Crystal & Space group & System & Theory & Result \\
\hline
La$_2$AgCu$_3$As$_4$ (lanthanum silver copper arsenide) & P$\bar{4}$m2 & neutral interstitial O atom ($\mathrm{O_{i}}$), 30-atom cell, from the pure elements & DFT (r2SCAN) & energy of formation -2.13 eV \\
C1 Ca1 F1 O3 Rb1(11$\bar{2}$0) & P$\bar{6}$m2 & 10.2 Å film & DFT (PBEsol) & EA 1.49 eV \\